Calculated properties

| Compound | Case | Functional | Remark | Mean CN_eff(Y) | Average nearest-neighbor bond length of Y [Å] | Mean net atomic charge of Y from Bader analysis [e] | Closest Y···Y contact distance [Å] | Shortest Y–V_O distance [Å] | avg. bond-vector change (far from dopants) [Å] |
|---|---|---|---|---|---|---|---|---|---|
| a free-standing (100) film of 6 cation layers cut from polar orthorhombic (Pca21) ZrO2 | polar axis c, 1×2 cell, bare, doped with 2 Y for Zr and 1 O vacancy per 51 Å² cell, dopants in the middle layers | r2SCAN+rVV10 | not checked against measurements; the doped film is only metastable | 5.95 | 2.232 | 2.21 | 3.72 | 2.10 | 0.12 |
| freestanding HfO2 membrane with (101) faces and 6 cation layers, derived from the tetragonal P42/nmc polymorph | indexed on a 3.6 × 3.6 × 5.2 Å cell, 1×2 cell, bare, doped with 2 Y for Hf and 1 O vacancy per 89 Å² cell, dopants in the middle layers | r2SCAN+rVV10 | not checked against measurements; the doped film is only metastable | 7.85 | 2.328 | 2.26 | 7.20 | 4.09 | 0.16 |